According to SevenNet-0 (machine-learned potential), BaMn2Al9 (space group P6/mmm) has an energy of formation of -0.30 eV/atom.
At the HSE06+D3(BJ) level, a neutral vacant I site (Va_I) in trigonal VNbI6 (space group P-31m) (24-atom supercell, referenced to the pure elements) (remark: doubtful: it includes the strain energy of another functional's geometry) shows a defect formation energy of 2.58 eV.
At the GGA-PBEsol level, a thin film exposing the (110) face of AlGaGe (thickness ≈ 11 Å, indices referred to the ordered cell) shows a work function of 4.36 eV.
At the TASK level, tetragonal silver tetrabromomercurate (space group I-42m) shows a calculated band gap of 2.08 eV.
At the HLE17 level, tetragonal AlInAuCuTe4 (space group I-4) shows a hole mass (harmonic mean over directions) of 0.179 m_e.
At the GGA-PBEsol level, a thin film exposing the (110) face of Pt2Nb (roughly 10 Å in thickness, outermost Nb sites occupied by Ta) shows a density of states within about 0.2 eV of the Fermi level of 0.592 states/eV per atom.
At the BEEF-vdW level, a neutral O vacancy (site 2 of 7) in MgCdZn5O7 (space group R3m) (42-atom cell, from the pure elements) (remark: doubtful: it includes the strain energy of another functional's geometry) shows a defect formation energy of 3.57 eV.
According to r²SCAN, a neutral Al self-interstitial (Al_i) in monoclinic Al7InP4As4 (space group Pm) (calculated in a cell of 32 atoms) has a largest shift of a host atom of 0.176 Å.